Relaxed structures from a DFT study of these cases:
- an N vacancy with added 2 H near the interface of SiO2 on the polar faces of Al0.25Ga0.75N
- an N vacancy near the interface of SiO2 on the polar faces of Al0.25Ga0.75N

They can include metastable forms and reference structures, such as a clean host or a free molecule. Learned potentials proposed many of the starting structures, and made any amorphous part.

A periodic cell (Al20Ga59H8N74O73Si33, charge +2, net moment 1 μB), relaxed in r2SCAN:
267
Lattice="11.4786 0 0 -0.4415 11.4701 0 0.8757 -0.6175 24.9292" pbc="T T T"
N 8.493 7.164 0.51
N 2.309 8.829 0.477
N 4.629 11.059 0.599
N 9.417 4.147 0.702
N 3.303 5.705 0.742
N 0.172 6.436 0.725
N 5.42 7.927 0.713
N 6.244 4.883 0.767
N 1.893 0.406 0.881
N 10.387 1.119 0.947
N 7.237 1.895 0.885
N 1.046 3.382 0.867
N 10.762 9.549 0.864
N 7.791 10.322 0.868
N 4.142 2.681 0.967
Ga 10.301 7.699 1.242
Ga 4.102 9.298 1.231
Ga 3.753 0.835 1.32
Ga 11.169 4.689 1.35
Ga 8.038 5.391 1.26
Ga 1.932 7.022 1.284
Ga 7.223 8.509 1.317
Al 1.062 10.056 1.29
Ga 6.797 0.076 1.357
Ga 9.03 2.381 1.412
Ga 2.799 3.962 1.437
Al 5.027 6.165 1.393
Al 9.498 10.843 1.448
Al 0.608 1.643 1.467
Ga 5.919 3.159 1.507
N 10.301 7.706 3.235
N 4.128 9.216 3.248
N 1.125 9.967 3.219
N 6.796 0.074 3.325
N 3.747 0.837 3.31
N 0.651 1.627 3.34
N 11.198 4.676 3.306
N 8.057 5.433 3.259
N 5.025 6.206 3.303
N 1.996 7 3.281
N 7.179 8.469 3.276
N 9.473 10.778 3.33
N 9.002 2.391 3.367
N 5.929 3.192 3.428
N 2.83 3.984 3.381
Ga 1.969 0.306 3.883
Ga 10.352 1.108 3.935
Ga 4.142 2.64 3.944
Ga 9.419 4.198 3.925
Al 6.342 4.964 3.923
Al 3.282 5.735 3.924
Ga 0.194 6.467 3.885
Ga 8.54 7.206 3.891
Al 5.444 7.975 3.875
Al 2.406 8.746 3.896
Ga 10.813 9.485 3.874
Ga 7.691 10.256 3.91
Ga 4.596 11.003 3.923
Ga 7.236 1.864 3.959
Ga 1.056 3.417 3.955
N 1.969 0.307 5.847
N 6.357 4.957 5.832
N 3.26 5.739 5.843
N 5.441 8.01 5.804
N 2.444 8.719 5.84
N 10.824 9.492 5.841
N 10.358 1.091 5.888
N 7.232 1.828 5.909
N 4.145 2.63 5.9
N 1.03 3.414 5.9
N 9.482 4.198 5.886
N 0.231 6.431 5.88
N 8.558 7.225 5.856
N 7.669 10.284 5.886
N 4.636 10.986 5.924
Al 6.82 0.074 6.44
Ga 9.023 2.384 6.443
Ga 9.478 10.756 6.446
Ga 3.723 0.826 6.454
Ga 0.659 1.594 6.481
Ga 5.929 3.167 6.47
Ga 2.812 3.938 6.462
Al 11.225 4.675 6.455
Ga 8.118 5.444 6.507
Ga 5.041 6.226 6.504
Al 1.966 6.975 6.456
Ga 10.341 7.717 6.45
Ga 7.21 8.479 6.481
Al 4.168 9.228 6.468
Ga 1.11 9.998 6.489
N 6.846 0.102 8.362
N 3.711 0.857 8.445
N 0.709 1.528 8.449
N 9.03 2.368 8.382
N 5.903 3.194 8.441
N 2.85 3.884 8.413
N 11.238 4.635 8.353
N 1.987 6.965 8.386
N 10.319 7.736 8.406
N 4.222 9.222 8.442
N 9.495 10.738 8.413
N 8.082 5.418 8.478
N 5.097 6.22 8.517
N 7.168 8.45 8.46
N 1.147 10.047 8.483
Ga 10.363 1.089 8.948
Al 4.159 2.641 8.94
Ga 0.165 6.438 8.936
Ga 4.638 11.057 8.865
Ga 7.259 1.91 8.989
Ga 1.075 3.349 9.042
Ga 9.47 4.151 9.004
Ga 3.31 5.652 9.035
Ga 7.701 10.235 8.953
Al 2.016 0.319 9.099
Al 6.363 4.917 9.101
Ga 8.557 7.22 9.086
Ga 2.447 8.738 9.078
Ga 10.852 9.484 9.054
Al 5.473 7.973 9.171
N 4.132 2.649 10.781
N 10.331 1.096 10.893
N 9.483 4.071 10.938
N 0.17 6.442 10.862
N 7.706 10.239 10.898
N 7.316 1.919 10.973
N 1.018 3.241 11.005
N 3.238 5.648 11.037
N 8.569 7.227 11.036
N 2.073 0.322 11.066
N 6.377 4.853 11.067
N 2.416 8.599 11.082
N 10.88 9.523 11.051
Al 1.882 6.858 11.243
N 5.424 7.965 11.155
Ga 9.494 10.762 11.325
Ga 6.936 0.131 11.489
Al 9.077 2.354 11.508
Ga 11.251 4.639 11.507
Ga 3.84 0.969 11.647
Al 0.599 1.47 11.595
Ga 5.846 3.039 11.568
Ga 8.2 5.394 11.607
Ga 2.776 3.824 11.651
Ga 5.047 6.087 11.736
Ga 10.364 7.703 11.732
Ga 7.26 8.489 11.72
Ga 1.181 9.998 11.765
Al 3.999 8.8 12.074
H 4.14 10.48 12.167
O 4.996 1.949 13.06
O 11.649 0.796 13.175
H 2.8 3.689 13.165
O 11.45 5.154 13.245
O 6.952 0.007 13.256
O 9.347 2.101 13.327
O 8.735 5.283 13.325
H 10.507 7.818 13.253
O 7.415 8.949 13.483
O 1.716 9.853 13.519
O 5.089 6.039 13.572
H 9.357 2.9 13.949
O 3.56 8.038 13.984
Si 10.342 0.9 14.097
Si 10.124 5.286 14.13
Si 7.371 10.423 14.125
O 8.962 11.035 14.084
O 6.364 3.486 14.631
Si 5.126 2.395 14.653
Si 2.729 9.404 14.662
Si 4.168 6.569 14.768
O 3.956 10.445 14.797
O 10.047 3.878 14.98
O 2.904 5.561 15.035
O 3.709 3.022 15.123
O 10.182 6.486 15.213
O 10.736 1.503 15.529
O 6.576 10.454 15.543
O 5.495 1.172 15.63
O 1.092 3.499 15.572
Si 2.621 4.077 15.71
O 7.721 5.737 15.747
Si 5.074 11.031 15.834
Si 7.036 4.249 15.923
Si 11.061 3.055 15.963
O 2.085 9.021 16.066
Si 8.953 6.731 16.233
O 4.931 6.86 16.2
O 8.72 8.343 16.384
O 8.029 3.183 16.617
O 11.077 9.579 16.623
O 5.776 4.509 16.907
O 2.811 4.187 17.274
Si 1.036 9.189 17.304
Si 9.58 9.431 17.255
O 4.587 10.57 17.29
O 8.758 10.825 17.42
O 10.511 3.251 17.473
Si 5.489 5.984 17.528
O 9.39 6.232 17.702
Si 8.941 3.086 17.966
O 0.992 7.759 18.068
O 6.848 6.423 18.345
O 1.519 10.383 18.308
O 8.742 1.65 18.645
O 4.332 5.82 18.631
Si 8.498 0.06 18.737
Si 3.146 4.708 18.747
O 6.947 -0.285 18.846
O 9.876 8.965 18.78
Si 4.924 10.931 18.842
Si 8.319 5.869 18.867
O 8.421 4.244 18.984
O 4.63 0.868 19.157
O 1.857 5.489 19.315
Si 1.343 7.013 19.48
O 3.577 3.396 19.567
Si 1.754 -0.388 19.782
O 2.168 1.181 19.836
O 4.48 9.668 19.775
Si 3.66 1.847 20.018
O 2.531 7.872 20.146
Si 9.948 9.891 20.127
O 8.719 10.925 20.086
O 8.793 6.553 20.241
O 11.261 10.825 20.205
O 11.487 6.88 20.385
Si 3.304 9.141 20.779
O 2.257 10.375 20.884
Si 10.059 7.162 21.066
O 9.892 8.766 21.271
O 4.308 1.928 21.495
O 5.8 -0.235 22.052
O 3.689 8.698 22.296
O 10.01 6.463 22.545
Si 5.232 1.172 22.574
O 5.359 4.201 23.236
O 6.153 8.643 23.187
O 11.464 4.307 23.291
O 1.59 7.299 23.251
O 6.427 1.938 23.371
O 10.217 1.914 23.397
O 8.779 4.098 23.411
O 2.759 4.674 23.368
O 7.371 6.244 23.428
O 1.556 0.867 23.51
Ga 6.016 10.39 23.507
O 8.207 -0.561 23.583
O 4.658 6.616 23.569
O 8.718 8.324 23.61
Si 2.725 8.37 23.581
O 10.342 10.336 23.634
O 4.137 0.632 23.724
Ga 7.018 3.711 23.736
Ga 1.207 5.566 23.691
Si 8.923 6.735 23.707
O 1.998 9.841 23.71
Si 10.216 3.461 23.808
Ga 11.29 0.581 23.888
Si 4.207 5.07 23.865
Si 6.133 7.24 23.862
Si 2.725 -0.071 24.041
Si 8.865 9.855 24.018
H 8.079 1.247 24.788
H 1.954 2.753 24.77
H 11.585 9.026 24.772
H 5.115 2.098 24.881

A periodic cell (Al20Ga59H8N74O73Si33, charge +1), relaxed in r2SCAN:
267
Lattice="11.4786 0 0 -0.4415 11.4701 0 0.8757 -0.6175 24.9292" pbc="T T T"
N 2.274 8.832 0.425
N 8.464 7.176 0.498
N 4.594 11.054 0.556
N 9.374 4.157 0.655
N 6.216 4.895 0.716
N 3.269 5.715 0.689
N 0.131 6.441 0.671
N 5.398 7.927 0.656
N 1.85 0.413 0.841
N 7.194 1.904 0.836
N 1.007 3.394 0.815
N 10.729 9.554 0.812
N 7.754 10.318 0.82
N 10.35 1.134 0.901
N 4.101 2.697 0.926
Ga 8.001 5.399 1.231
Ga 1.892 7.023 1.231
Ga 10.267 7.705 1.205
Ga 4.068 9.291 1.179
Al 1.024 10.062 1.243
Ga 6.763 0.084 1.307
Ga 3.716 0.847 1.267
Ga 11.126 4.696 1.302
Al 4.991 6.17 1.345
Ga 7.186 8.511 1.281
Al 0.568 1.659 1.424
Ga 8.984 2.392 1.361
Ga 2.756 3.977 1.393
Al 9.463 10.852 1.388
Ga 5.878 3.172 1.461
N 7.998 5.444 3.22
N 1.944 7.007 3.227
N 10.245 7.714 3.185
N 7.124 8.479 3.227
N 4.076 9.223 3.191
N 1.073 9.981 3.166
N 6.744 0.094 3.268
N 3.695 0.856 3.253
N 0.601 1.652 3.291
N 8.943 2.413 3.308
N 2.777 4 3.331
N 11.142 4.69 3.253
N 4.972 6.215 3.252
N 9.421 10.794 3.265
N 5.87 3.213 3.377
Ga 1.917 0.326 3.83
Ga 0.137 6.479 3.838
Al 5.39 7.982 3.828
Al 2.35 8.754 3.838
Ga 10.753 9.496 3.811
Ga 7.635 10.268 3.846
Ga 10.292 1.13 3.866
Ga 7.177 1.891 3.911
Ga 4.087 2.659 3.905
Ga 1.006 3.444 3.916
Ga 9.364 4.216 3.884
Al 6.282 4.976 3.895
Al 3.231 5.744 3.885
Ga 8.481 7.217 3.851
Ga 4.541 11.019 3.864
N 5.373 8.017 5.746
N 1.899 0.334 5.789
N 10.279 1.122 5.803
N 9.414 4.23 5.836
N 6.278 4.971 5.802
N 3.197 5.745 5.802
N 0.157 6.451 5.82
N 8.479 7.236 5.808
N 2.371 8.729 5.773
N 10.739 9.5 5.764
N 7.597 10.295 5.801
N 7.156 1.87 5.851
N 4.074 2.652 5.854
N 0.972 3.457 5.855
N 4.569 11.008 5.852
Al 6.766 0.102 6.357
Ga 3.66 0.851 6.41
Ga 0.573 1.635 6.402
Ga 8.951 2.417 6.39
Al 11.152 4.703 6.423
Al 1.893 6.976 6.397
Ga 10.26 7.725 6.399
Ga 7.135 8.497 6.435
Al 4.101 9.245 6.388
Ga 1.019 10.014 6.393
Ga 9.4 10.786 6.351
Ga 5.841 3.19 6.47
Ga 2.755 3.951 6.465
Ga 8.036 5.457 6.482
Ga 4.968 6.244 6.489
N 6.805 0.136 8.238
N 0.599 1.595 8.341
N 8.953 2.416 8.314
N 11.151 4.677 8.316
N 1.899 6.958 8.311
N 4.136 9.241 8.327
N 9.402 10.78 8.288
N 3.641 0.862 8.396
N 2.794 3.89 8.43
N 7.974 5.43 8.445
N 10.211 7.736 8.35
N 7.076 8.471 8.413
N 1.01 10.063 8.37
N 5.793 3.221 8.455
N 5.007 6.253 8.503
Ga 4.605 11.064 8.748
Al 1.885 0.363 8.929
Ga 10.264 1.112 8.886
Ga 7.192 1.941 8.92
Ga 0.082 6.47 8.922
Ga 2.345 8.753 8.894
Ga 10.682 9.507 8.941
Ga 7.643 10.262 8.874
Al 4.07 2.617 9.028
Ga 0.988 3.393 9.009
Ga 9.381 4.187 8.99
Al 6.263 4.956 9.131
Ga 3.227 5.679 9.055
Ga 8.449 7.221 9.065
Al 5.363 8.02 9.136
H 5.033 11.136 10.431
N 1.794 0.355 10.82
N 10.208 1.128 10.795
N 11.567 6.497 10.848
N 7.679 10.244 10.806
N 7.235 1.938 10.884
N 4.038 2.493 10.912
N 9.385 4.128 10.912
N 2.256 8.7 10.858
N 10.652 9.52 10.939
N 0.939 3.301 10.962
N 8.435 7.221 11.014
N 6.241 4.925 11.124
N 3.141 5.699 11.058
N 5.238 8.133 11.126
Ga 0.95 10.036 11.217
Ga 6.896 0.119 11.26
Al 1.799 6.94 11.262
Al 0.459 1.531 11.463
Al 8.988 2.397 11.502
Ga 5.775 3.053 11.531
Ga 11.156 4.68 11.512
Ga 9.382 10.843 11.451
Ga 3.618 0.596 11.615
Ga 7.129 8.527 11.625
Ga 2.702 3.803 11.676
Ga 8.111 5.403 11.695
Ga 10.227 7.717 11.705
Ga 4.9 6.226 11.855
Al 3.757 9.185 11.9
O 6.778 -0.046 13.077
O 11.628 0.912 13.068
O 9.255 2.172 13.204
H 2.76 3.775 13.197
O 11.391 5.179 13.239
H 10.41 7.897 13.215
H 6.126 1.218 13.266
O 5.567 2.098 13.275
O 8.711 5.323 13.404
O 2.879 8.923 13.385
O 7.378 8.984 13.376
O 8.949 11.099 13.642
O 4.941 6.277 13.691
Si 10.249 1.109 13.896
Si 7.381 10.475 13.937
Si 10.11 5.269 14.211
Si 5.347 2.472 14.89
Si 3.137 9.168 14.976
O 4.193 10.403 14.994
O 3.811 2.846 15.093
O 6.451 3.628 15.057
O 10.227 4.004 15.214
Si 4.335 6.367 15.193
O 10.175 6.559 15.228
O 3.051 5.34 15.269
O 10.68 1.472 15.407
O 6.833 10.59 15.446
O 3.787 7.837 15.558
O 1.244 3.273 15.652
O 5.73 1.185 15.756
Si 2.748 3.849 15.824
O 1.83 9.488 15.871
Si 5.337 11.046 15.936
Si 11.158 2.945 15.971
O 7.966 5.506 16.123
Si 7.325 4.027 16.358
O 5.367 6.159 16.445
Si 9.099 6.658 16.42
O 8.66 8.228 16.594
O 10.884 9.687 16.723
O 8.352 2.869 16.81
Si 0.935 9.401 17.225
O 3.127 3.838 17.374
Si 9.449 9.383 17.432
O 5.005 10.597 17.43
O 10.82 2.983 17.564
O 6.261 4.07 17.588
O 8.524 10.695 17.703
Si 5.798 5.59 17.916
O 9.672 6.24 17.878
O 1.036 7.96 17.998
Si 9.295 2.879 18.149
O 1.426 10.565 18.263
O 7.104 6.221 18.689
Si 3.199 4.622 18.774
O 1.908 5.578 18.92
O 4.514 5.576 18.88
O 9.871 8.892 18.921
Si 5.425 -0.394 18.983
O 9.109 1.523 18.985
Si 8.643 5.74 19.035
Si 8.506 0.031 19.063
O 4.466 0.909 19.125
O 8.847 4.125 19.094
O 6.925 0.097 19.272
Si 1.456 7.079 19.311
Si 1.678 -0.373 19.795
O 3.331 3.423 19.824
O 4.513 9.775 19.842
O 2.085 1.173 20.02
O 2.717 7.819 19.996
Si 3.561 1.858 20.104
O 11.181 10.878 20.22
Si 9.975 9.812 20.258
O 9.077 6.417 20.424
O 11.724 6.857 20.387
O 8.642 10.708 20.358
Si 3.319 9.127 20.73
O 2.154 10.246 20.816
Si 10.337 7.105 21.165
O 10.166 8.698 21.39
O 4.34 1.916 21.512
O 5.781 -0.246 22.063
O 3.663 8.688 22.263
Si 5.245 1.164 22.592
O 10.219 6.472 22.688
O 6.165 8.626 23.119
O 5.337 4.174 23.205
O 1.558 7.304 23.208
O 8.776 4.111 23.344
O 11.499 4.218 23.259
O 2.739 4.705 23.309
O 6.443 1.934 23.373
O 10.155 1.899 23.365
O 7.412 6.247 23.378
O 8.181 -0.566 23.549
O 1.532 0.877 23.462
O 4.683 6.6 23.505
O 8.728 8.322 23.546
Si 2.685 8.38 23.536
Ga 5.999 10.358 23.491
Ga 1.165 5.564 23.639
O 10.318 10.348 23.609
O 4.118 0.637 23.72
Ga 7.013 3.725 23.695
Si 8.965 6.741 23.691
O 1.97 9.855 23.662
Ga 11.265 0.593 23.844
Si 10.195 3.449 23.764
Si 4.191 5.071 23.811
Si 6.151 7.226 23.803
Si 2.696 -0.06 24.007
Si 8.843 9.852 23.976
H 8.026 1.261 24.739
H 1.911 2.769 24.718
H 11.552 9.023 24.72
H 5.071 2.131 24.842

A periodic cell (Al20Ga59H8N74O73Si33, net moment 1 μB), relaxed in r2SCAN:
267
Lattice="11.4786 0 0 -0.4415 11.4701 0 0.8757 -0.6175 24.9292" pbc="T T T"
N 2.279 8.857 0.423
N 8.471 7.203 0.504
N 4.603 11.077 0.555
N 9.381 4.18 0.656
N 6.221 4.918 0.716
N 3.275 5.738 0.695
N 0.137 6.465 0.677
N 5.405 7.951 0.66
N 1.858 0.433 0.839
N 7.202 1.928 0.834
N 1.014 3.415 0.82
N 10.739 9.581 0.818
N 7.765 10.343 0.818
N 10.358 1.155 0.903
N 4.108 2.72 0.921
Ga 8.007 5.423 1.239
Ga 1.899 7.049 1.242
Ga 10.275 7.731 1.217
Ga 4.074 9.316 1.189
Ga 6.771 0.108 1.314
Ga 3.724 0.87 1.276
Ga 11.134 4.718 1.312
Ga 7.192 8.538 1.294
Al 1.034 10.085 1.26
Al 0.578 1.679 1.433
Ga 8.992 2.414 1.369
Ga 2.764 3.998 1.403
Al 4.998 6.195 1.354
Al 9.47 10.875 1.403
Ga 5.884 3.194 1.467
N 8.006 5.47 3.221
N 1.952 7.037 3.232
N 10.253 7.742 3.192
N 7.129 8.505 3.235
N 4.083 9.249 3.189
N 1.083 10.007 3.176
N 6.751 0.118 3.264
N 3.703 0.882 3.25
N 0.612 1.674 3.296
N 8.953 2.436 3.31
N 2.786 4.025 3.335
N 11.15 4.715 3.256
N 4.98 6.244 3.256
N 9.428 10.818 3.273
N 5.878 3.238 3.377
Al 5.393 8.012 3.847
Ga 10.763 9.523 3.83
Ga 1.933 0.353 3.853
Ga 10.302 1.154 3.881
Ga 7.183 1.912 3.921
Ga 4.095 2.68 3.922
Ga 1.013 3.468 3.926
Ga 9.372 4.24 3.893
Al 6.289 5.002 3.903
Al 3.238 5.771 3.894
Ga 0.146 6.504 3.851
Ga 8.488 7.243 3.863
Al 2.364 8.783 3.86
Ga 7.639 10.296 3.864
Ga 4.547 11.045 3.878
N 1.92 0.363 5.802
N 10.292 1.147 5.812
N 7.163 1.891 5.85
N 9.422 4.256 5.838
N 6.287 5.002 5.8
N 3.204 5.775 5.801
N 0.168 6.477 5.825
N 8.489 7.264 5.813
N 5.374 8.053 5.761
N 2.387 8.763 5.79
N 10.75 9.53 5.778
N 7.598 10.324 5.81
N 4.575 11.036 5.837
N 4.082 2.675 5.861
N 0.977 3.482 5.859
Al 6.75 0.125 6.391
Ga 0.591 1.657 6.419
Ga 8.956 2.44 6.398
Al 11.16 4.729 6.436
Al 1.906 7.009 6.41
Ga 10.271 7.752 6.412
Al 4.118 9.3 6.446
Ga 1.034 10.047 6.417
Ga 9.4 10.812 6.369
Ga 3.692 0.865 6.464
Ga 5.853 3.217 6.476
Ga 2.763 3.98 6.47
Ga 8.044 5.484 6.492
Ga 4.974 6.274 6.5
Ga 7.14 8.524 6.45
N 6.798 0.164 8.244
N 8.966 2.445 8.312
N 11.158 4.706 8.325
N 1.905 6.993 8.315
N 9.403 10.804 8.301
N 3.664 0.901 8.417
N 0.616 1.617 8.355
N 5.81 3.255 8.439
N 2.793 3.934 8.422
N 7.986 5.458 8.448
N 10.225 7.762 8.358
N 7.085 8.491 8.418
N 4.153 9.297 8.371
N 1.024 10.098 8.39
N 5.011 6.273 8.501
Al 1.926 0.4 8.95
Ga 10.273 1.142 8.885
Ga 7.199 1.958 8.932
Ga 0.099 6.499 8.939
Ga 2.371 8.786 8.916
Ga 10.694 9.537 8.946
Ga 7.624 10.299 8.88
Al 4.082 2.666 9.011
Ga 0.997 3.419 9.018
Ga 9.386 4.207 9.001
Al 6.272 4.977 9.137
Ga 3.228 5.717 9.067
Ga 8.46 7.249 9.071
Al 5.364 8.041 9.141
Ga 4.63 11.127 9.085
N 1.837 0.385 10.849
N 10.218 1.15 10.792
N 7.605 10.29 10.813
N 7.232 1.925 10.874
N 4.042 2.667 10.878
N 9.382 4.132 10.921
N 11.566 6.514 10.867
N 2.244 8.715 10.871
N 10.649 9.56 10.94
N 0.939 3.322 10.968
N 8.452 7.247 11.019
Ga 6.572 0.079 11.078
N 6.267 4.943 11.118
N 3.137 5.754 11.069
N 5.259 8.063 11.125
Ga 0.96 10.069 11.215
Al 1.786 6.976 11.321
Ga 9.321 10.869 11.377
Al 0.458 1.547 11.477
Al 8.955 2.384 11.499
Ga 11.146 4.69 11.514
Ga 5.816 3.068 11.558
Ga 7.124 8.552 11.596
Ga 2.694 3.894 11.679
Ga 8.118 5.421 11.691
Ga 10.231 7.752 11.707
Ga 3.519 0.966 11.777
Ga 4.93 6.204 11.862
Al 3.78 9.044 11.929
H 3.813 10.708 12.123
O 6.783 -0.03 13.019
O 11.614 0.916 13.077
O 5.572 2.155 13.201
O 9.244 2.17 13.206
H 2.695 3.847 13.202
O 11.383 5.177 13.249
H 10.425 7.927 13.219
H 6.398 0.873 13.289
O 8.701 5.332 13.41
O 2.864 8.644 13.396
O 7.334 9.009 13.358
O 4.953 6.235 13.714
O 8.923 11.109 13.704
Si 10.233 1.108 13.9
Si 7.381 10.481 13.939
Si 10.098 5.259 14.213
Si 5.316 2.46 14.771
O 4.131 10.321 14.914
Si 3.121 9.042 14.955
O 3.783 2.846 15.051
O 6.422 3.594 15.081
O 10.213 3.994 15.22
Si 4.353 6.324 15.216
O 10.16 6.54 15.243
O 3.038 5.339 15.3
O 10.672 1.466 15.413
O 6.76 10.588 15.419
O 5.634 1.144 15.648
O 3.85 7.8 15.636
O 1.231 3.272 15.664
Si 2.745 3.83 15.813
O 1.808 9.382 15.843
Si 5.24 11.02 15.864
Si 11.148 2.937 15.973
O 7.955 5.453 16.145
Si 7.3 3.973 16.369
Si 9.075 6.614 16.426
O 5.38 6.08 16.468
O 8.62 8.183 16.59
O 10.867 9.624 16.7
O 8.344 2.823 16.809
Si 0.919 9.346 17.198
O 3.134 3.795 17.366
Si 9.428 9.338 17.407
O 4.901 10.591 17.369
O 10.81 2.963 17.57
O 6.273 4.012 17.634
O 8.521 10.664 17.663
Si 5.798 5.529 17.944
O 9.658 6.213 17.887
O 1.019 7.927 18.009
Si 9.285 2.843 18.145
O 1.408 10.532 18.218
O 7.094 6.176 18.722
Si 3.182 4.581 18.763
Si 5.381 -0.413 18.923
O 1.893 5.542 18.9
O 4.504 5.521 18.899
O 9.838 8.85 18.9
Si 8.481 -0.008 19.02
O 9.091 1.482 18.975
Si 8.639 5.7 19.047
O 4.448 0.904 19.098
O 8.845 4.086 19.102
O 6.895 0.046 19.188
Si 1.455 7.041 19.31
Si 1.648 -0.418 19.754
O 3.272 3.388 19.823
O 4.473 9.773 19.811
O 2.074 1.117 20.012
O 2.734 7.763 19.983
Si 3.539 1.828 20.091
Si 9.944 9.784 20.225
O 11.14 10.859 20.156
O 8.6 10.664 20.321
O 9.087 6.376 20.434
O 11.731 6.831 20.399
Si 3.298 9.094 20.707
O 2.092 10.169 20.775
Si 10.338 7.088 21.166
O 10.159 8.683 21.366
O 4.335 1.9 21.489
O 5.786 -0.243 22.062
O 3.656 8.684 22.243
Si 5.249 1.171 22.579
O 10.221 6.485 22.7
O 6.166 8.645 23.12
O 5.336 4.187 23.213
O 1.554 7.329 23.214
O 6.448 1.951 23.348
O 8.778 4.118 23.341
O 11.503 4.241 23.26
O 2.743 4.733 23.313
O 10.171 1.919 23.364
O 7.421 6.27 23.384
O 8.191 -0.545 23.544
O 1.542 0.899 23.462
O 4.694 6.617 23.507
O 8.737 8.348 23.541
Si 2.688 8.402 23.534
Ga 6.007 10.378 23.5
O 1.988 9.883 23.642
O 10.327 10.371 23.594
O 4.126 0.661 23.716
Ga 7.015 3.739 23.699
Ga 1.168 5.588 23.651
Si 8.971 6.769 23.701
Si 10.2 3.468 23.767
Si 4.196 5.092 23.82
Si 6.159 7.248 23.81
Ga 11.277 0.612 23.851
Si 2.705 -0.037 24.009
Si 8.854 9.877 23.977
H 8.038 1.284 24.738
H 1.918 2.79 24.723
H 11.564 9.049 24.725
H 5.071 2.153 24.837
